{"formula": "a-Si3N4 surface at coverages of 4.3 nm⁻² for NH2 and 4.3 nm⁻² for NH", "case": "O atom (bonded to Ru) of intact adsorbed RuO4, coverage 0.86 per nm²", "xc": "HSE06 ΔSCF on r²SCAN+rVV10 geometries", "remark": "not checked against measurements; one small patch, and a learned potential made the glass; the surface is metastable, as it has a lower form; a bond of the surface opens; less sure, as electrons probably drifted into a level that the hole pulls down; about the mean of a spin-split line", "chemical shift ΔEb of the oxygen 1s binding energy relative to oxygen bonded to ruthenium in RuO4 vapour [eV]": -5.56}